Computed values

| formula | symmetry | system | functional | remark | result |
|---|---|---|---|---|---|
| clean Ir(111) | - | C atom (in C10H9Co2O4; bonded to 3 H and C; one of 3 alike) of reacted dicobalt hexacarbonyl tert-butylacetylene (split into C10H9Co2O4 (on Ir), 2 × CO (on Ir) and H (on Ir)), coverage = 0.63/nm2 | RPBE ΔSCF on r²SCAN+rVV10 geometries | not checked against measurements; other products may be lower; a charge-transfer final state, so the main line may lie higher | core-level C 1s binding-energy shift (relative to C bonded to 3 H and C in gaseous CCTBA, after adding the adsorbate-free surface's work function) -1.39 eV |
| Ta3B4 | Immm | - | DFT (r2SCAN) | not checked against measurements | share of the projected density of states at the Fermi level (Ta s orbitals) 1 %; share of the projected density of states at the Fermi level (Ta p orbitals) 1 %; share of the projected density of states at the Fermi level (Ta d orbitals) 81 %; share of the projected density of states at the Fermi level (B s orbitals) 1 %; share of the projected density of states at the Fermi level (B p orbitals) 17 % |
| amorphous In-Ga-Zn oxide (In:Ga:Zn = 1:1:4) | - | Zn atom (bonded to 4 O at 1.91 to 2.09 Å), defect-free, quenched sample 5 | DFT (r2SCAN) | such values missed their lab check; a learned potential made the glass | quadrupole coupling C_Q of ⁶⁷Zn 46.5 MHz; field-gradient asymmetry η 0.15 |
| Re diffusion along the coincidence-site-lattice interface between Ru(0001) and Ti-terminated TiN(111) | - | lattices matched 16:13 by surface cells, in-plane rotation 13.9°, TiN lattice strained to fit by 0.3% and 0.3% | RPBE | the same calculation in r2SCAN missed its lab check; an idealized interface | segregation energy from its most stable site in bulk Ru (negative if bound) -0.05 eV |
| 4H-SiC(000-1), with one H on each top C atom | - | etch step (*Si)3CH + HCl(g) → (*Si)3CCl + H2(g) (HCl replacing H), 0.98 nm² cell | r²SCAN+rVV10 | not checked against measurements; on the hexagonally stacked one of this polytype's two terraces | adsorption energy before reaction (negative if bound) -0.18 eV; reaction energy (from the separated reactants to the separated products) 0.68 eV; reaction energy (from the separated reactants to the adsorbed products, before desorption) 0.63 eV; desorption energy of the gaseous product 0.05 eV |
| the reaction Ru(CH2CHCHCH2)(PhEt)* → Ru(CH2CHCHCH)(PhEt)* + H* on Ru(0001) precovered with 0.6 PhEt per nm² | - | 1.59 nm² cell, PhEt: ethylbenzene | optB88-vdW//rev-vdW-DF2 | the same calculation in rev-vdW-DF2 missed its lab check on clean surfaces' barriers | energy of the transition state relative to the gas-phase reactant -2.71 eV; energy of the transition state less that on the clean surface, both relative to the gas 0.15 eV |
| indium gallium oxide (amorphous, 1 In per 2 Ga) | - | In atom (bonded to 5 O; 3.73 Å from the defect) at interstitial H (charge -1; as a hydroxyl; nearest metals Ga at 2.5 Å, Ga at 2.6 Å, In at 2.6 Å, Ga at 2.8 Å and In at 2.8 Å) | DFT (r2SCAN) | not checked against measurements; a learned potential made the glass; metals trap two of the electrons, and in HSE06 such forms are almost never as stable as charge +1; includes a lasting rearrangement of the glass; without the cell's charged background, about 0.2 eV higher per unit of positive charge; with the core hole its sign may differ | initial-state In 1s binding-energy shift (relative to its element's mean in the defect-free film) 0.28 eV; initial-state In 1s binding-energy shift (relative to the same atom without the defect) 0.13 eV |
| iron interstitial in hydrogenated SiCN glass, 39 at.% hydrogen | - | charge state -1, EF at midgap, averaged over the lowest-energy site of each cell | DD-PBE0 on r²SCAN geometries | not checked against measurements; the glass is a bond-switching model | solution energy (against a free Fe atom) -0.77 eV |